Simulation summary

crystal; symmetry; case; functional; remark; result
GaN(0001) with 75% OH and 25% H2O on the top-layer Ga sites; -; "F atom (in F6Mo; bonded to Mo; accepting an H bond from O; one of 4 alike) of reacted MoF6 (turned into F6MoO (with O from the slab, on Ga)), coverage 0.95 per nm²"; r²SCAN ΔSCF on r²SCAN+rVV10 geometries; "not checked against measurements; the slab has an unscreened polarization field; the surface is metastable, as it has a lower form; other products may be lower"; "core-level F 1s binding-energy shift (relative to F bonded to Mo in gaseous MoF6) -3.28 eV; initial-state part of the F 1s shift (relative to F bonded to Mo in gaseous MoF6) -2.11 eV; final-state (screening) part of the F 1s shift (relative to F bonded to Mo in gaseous MoF6) -1.17 eV"
bulk solid phase of ScF3; Pm-3m; etch reaction ScF3(s) + 3 CF3COOH(g) → Sc(CF3COO)3(g) + 3 HF(g); rev-vdW-DF2//r²SCAN+rVV10; only r2SCAN+rVV10 has a lab check's verdict; overall reaction energy per atom removed 3.10 eV
O vacancy with added 2 H near the interface of SiO2 on the polar faces of 4H-SiC; -; 0.7 Å into the amorphous SiO2 from interface 2, the C face, (000-1), of 4H-SiC against SiO2; HSE06; "one site in one model; the passivant doesn't stay bonded at the defect; its depth differs with its charge; not checked against measurements"; binding energy (positive if bound) relative to 2 free H atoms (charge +1 before and after) 4.27 eV
oxidative attack of H2O2 on the In–As bond of the In(OH)2(H2O)–AsH2 cluster model of InAs in water; -; 4 further explicit waters, etchant at 1 mol/L, multistep oxidation; PBE0-D3(BJ)/SMD//B3LYP-D4; "this method missed its lab check; includes the metal's uptake of water; the metal may hold too few waters"; "Gibbs energy of the reactant complex relative to the separated reactants (25 °C) -24.8 kJ/mol; Gibbs energy of the first transition state relative to the separated reactants (As-O forms, O-O breaks and 2 H transfers, 25 °C) 78.7 kJ/mol; Gibbs energy of the first intermediate relative to the separated reactants (with the bond whole and no new group other than water on the metal after the oxidant has split, 25 °C) -252.8 kJ/mol; Gibbs energy of the second transition state relative to the separated reactants (2 H transfers, 25 °C) -242.7 kJ/mol; Gibbs energy of the second intermediate relative to the separated reactants (with the bond whole and no new group other than water on the metal after the oxidant has split, 25 °C) -268.9 kJ/mol; Gibbs energy of the product complex relative to the separated reactants (25 °C) -268.7 kJ/mol"
a vacancy of O at the 180° domain wall on (010) in polar orthorhombic (Pca21) HfO2; -; with the tetragonal pattern kept and the polar layers in register, charge +1, defect at (0.25, 0.25, 0.25) of the non-polar parent's cell, 4-fold O site, one defect per 53 Å² of wall; r²SCAN+rVV10; "not checked against measurements; uncorrected for its images' field, which can attract the wall"; "binding energy to the wall (positive if they attract) 0.477 eV; size of its energy difference between the two domains 0.000 eV"
the reaction Al(CH3)3* → Al(CH3)2* + CH3* on Al-terminated γ-TiAl(110) precovered with 6.6 I per nm²; -; 1.37 nm² cell; rev-vdW-DF2; "the saddle has no imaginary mode on a rigid slab; the surface itself rearranges; the layer rearranges into a higher form than its reference, and a lower one may exist; may include a further rebuilding of the surface; getting through the layer probably has a higher barrier"; "Al-C distance in the transition state (breaking bond) 2.56 Å; net Bader charge on the adsorbate in the transition state -1.07 e; zero-point correction to the forward barrier 0.05 eV"
amorphous-phase Ta2O5; -; reaction Ta-O + CH3OH → Ta-OCH3 + H-O of one molecule with one Ta-O bond, at one 2.11 Å bond picked as typical, with the attacked Ta bonded to 6 O, and the leaving O to 3 Ta at angles of 104° and 127° to the bond; PBE0-D3(BJ) on r²SCAN+rVV10 geometries; "not checked against measurements; a learned potential made the glass; other bonds change too; the search is unsure in glasses with a metal; includes a lasting rearrangement of the glass"; energy of the molecule beside the bond before it reacts (relative to the free gas and the empty glass) 1.48 eV
Mo; Im-3m; randomly placed Cu atoms on Mo sites, 12.0 per 100 lattice sites; PBEsol; -; "shortest distance from Cu to the nearest Cu 2.56 Å; shortest distance from Cu to the nearest Mo 2.61 Å; shortest distance from Mo to the nearest Mo 2.56 Å"
W(CH3)6 adsorbed on Si-terminated tetragonal WSi2(112) precovered with 6.4 Cl per nm²; -; 1.24 nm² cell; rev-vdW-DF2; "the surface itself rearranges; an adsorbed state may be short-lived; only a state on top of the layer, and a chemisorbed one may have been missed; the layer has a lower arrangement that the search missed; may include a further rebuilding of the surface"; longest W-C bond length within the adsorbate 2.19 Å
hafnium nitride; Fm-3m; one I atom captured by the Hf monovacancy, I next to 6 N and 12 Hf, including the vacancy's formation, I taken from I2 gas, removed Hf referred to the pure element; RPBE on rescaled r²SCAN geometries; not checked against measurements; "solution energy (without zero-point energy) 8.38 eV; solution energy (with zero-point energy from r2SCAN) 8.40 eV"
zinc-blende GaAs; F-43m; interstitial Ta, charge +2, 3 unpaired electrons, no free-carrier scattering, 1e20 defects/cm³; r²SCAN + T-matrix and Boltzmann transport; "this method missed its lab check on dopants that give free carriers; the defect's scattering is probably a little low; leaves out scattering by the defect's spin or reorientation"; "mean phonon-defect scattering rate (0.5 THz) 0.096 ns⁻¹; mean phonon-defect scattering rate (1 THz) 2.2 ns⁻¹; mean phonon-defect scattering rate (1.5 THz) 19 ns⁻¹; mean phonon-defect scattering rate (2 THz) 83 ns⁻¹; mean phonon-defect scattering rate (3 THz) 110 ns⁻¹; mean phonon-defect scattering rate (4 THz) 25 ns⁻¹"
rutile GeO2 (P42/mnm) with Sb on 6.25% of the Ge sites (2.2×10²¹ cm⁻³); -; periodic array of neutral dopants, at the undoped r2SCAN lattice, no spin-orbit coupling; r2SCAN; the same calculation in HSE06 missed its lab check; "rise of the absorption edge (undoped host with as many electrons in rigid bands) 1.869 eV; optical effective mass (undoped host with as many electrons in rigid bands) 0.557 m_e; unscreened plasma energy (undoped host with as many electrons in rigid bands) 2.35 eV"
interstitial O near the interface of amorphous Al2O3 on amorphous In3GaZn2O8; -; 2.6 Å into the amorphous In3GaZn2O8 from interface 2, bonded to 1 O + 1 Zn at charge +1, bonded to 1 Ga + 1 In + 1 Zn at charge -2, Fermi level at the VBM of amorphous In3GaZn2O8, against O2 molecules; HSE06; "one site in one model; its depth differs with its charge; not checked against measurements"; "formation energy (charge -1) 2.34 eV; formation energy (charge -2) 3.57 eV"
Si2H6* → SiH3SiH2* + H* on Ru/Si-terminated CsCl-type RuSi(110) with 13.4 O/nm² preadsorbed; -; 0.97 nm² cell; rev-vdW-DF2; "this method missed its lab check on clean surfaces' barriers; the surface itself rearranges; it may split as it lands; the layer has a lower arrangement that the search missed; the saddle has no imaginary mode on a rigid slab; may include a further rebuilding of the surface; DFT didn't follow the whole path"; activation barrier from the adsorbed reactant 0.30 eV
Pca2₁ ZrO2 with 6.25% Ga on cation sites, compensated by vacancies on 1.56% of O sites; -; (001) film at -2% biaxial strain, one quasi-random Zr30Ga2O63 cell, uniform polarization reversal through the tetragonal structure; r²SCAN+rVV10; not checked against measurements; "switching barrier 47.0 meV per formula unit; energy of the reversed state relative to the start, with the dopants left in place 40.3 meV per formula unit; spontaneous polarization (half the charge switched along c) 51.2 μC/cm²"
α-alumina; -; Ni in an interstitial position, charge +1, spin 1/2, about Ci symmetry, nucleus: Ni with 6 O at 2.01 to 2.13 Å and 2 Al at 2.18 Å, part of the defect and with the most spin; r²SCAN on HSE06 geometries; not checked against measurements; quadrupole coupling eQVzz/h of ⁶¹Ni -82.3 MHz
β-gallium oxide; C2/m; Rh incorporated on the Ga sublattice, on the Ga site with 6 O neighbours at a mean 2.00 Å, net spin 1 μB at charge +1 and 0 μB at charge 0; r2SCAN; such barriers missed their lab check, and real ones can be far lower; "classical capture barrier from the configuration-coordinate curves (electron capture at charge +1) 0.64 eV; Marcus capture barrier (electron capture at charge +1) 0.68 eV"
gaseous AlMe(SMe); -; name: (methanethiolato)(methyl)aluminium; binary-encounter-Bethe (BEB) theory on Hartree-Fock orbitals with an ωB97M-V threshold; this method missed its lab check; peak total electron-impact ionization cross section 13.3 Å²
ruthenium dioxide; P42/mnm; one Ar atom captured by the O monovacancy, Ar next to 3 Ru and 9 O; r2SCAN; "run without spin, though r2SCAN would give the crystal moments; rough, from a coarse k-mesh"; relaxation volume 12.0 Å³
tungsten on the silicon site near the Si4O5N2/silicon(001) interface; -; 1.4 Å into the amorphous Si4O5N2 from interface 2, at a site bonded to 1 N + 3 O; HSE06; "one site in one model; includes a wider rearrangement of the stack; its rebonding leaves an atom further out short of a bond; this method missed its lab check"; "transition level above valence band of Si (0/-1) 0.70 eV; transition level below conduction band of Si (0/-1) 0.43 eV; transition level above valence band of amorphous Si4O5N2 (0/-1) 2.96 eV; transition level below conduction band of amorphous Si4O5N2 (0/-1) 3.05 eV"
rutile titanium dioxide; -; Ag incorporated on the Ti sublattice, charge -2, spin 1/2, about C2h symmetry, nucleus: Ti with 6 O at 1.81 to 2.03 Å, 2.95 Å from the atom with the most spin, mean of 2 alike; PBEsol on HSE06 geometries; -; net spin on the atom (in its Voronoi cell) -0.005 electrons
gaseous ZrF(OH)3; -; name: fluorotrihydroxozirconium; binary-encounter-Bethe (BEB) theory on G0W0 levels//ωB97X-D3(BJ); not checked against measurements; "total electron-impact ionization cross section at 100 eV 11.7 Å²; total electron-impact ionization cross section at 200 eV 10.1 Å²; total electron-impact ionization cross section at 500 eV 6.34 Å²; total electron-impact ionization cross section at 1000 eV 3.95 Å²"
bimolecular oxidative-addition reaction between MoCl4(g) and Cl2(g) producing MoCl6(g); -; -; transition-state theory with Eckart tunneling on ωB97M-V//ωB97X-D3(BJ); "this method missed its lab check on rates; needs a change of spin, so may be far slower; may be far slower at low pressure; a path in another spin may be far faster"; "log10 of the reaction probability per collision (100 °C, triplet path, high-pressure limit) -17.9; log10 of the reaction probability per collision (200 °C, triplet path, high-pressure limit) -15.0; log10 of the reaction probability per collision (300 °C, triplet path, high-pressure limit) -13.0; log10 of the reaction probability per collision (400 °C, triplet path, high-pressure limit) -11.6"
a free-standing (100) film of 6 cation layers cut from α-PbO2-type (Pbcn) GeO2; -; indexed on a 4.3 × 5.3 × 4.8 Å cell, with 1 H2O taken up on each face per 25 Å² cell; r²SCAN+rVV10; not checked against measurements; "spacing between cation layers 1 and 2 (counted from the surface, mean of both faces) 2.143 Å; spacing between cation layers 2 and 3 (counted from the surface, mean of both faces) 2.149 Å; spacing between cation layers 3 and 4 (counted from the surface, mean of both faces) 2.155 Å"